First-principles data

cubic perovskite CaMoO3 in Pm-3m by DFT-PBEsol => lowest zone-centre optic mode frequency (negative when imaginary) -37.41 cm⁻¹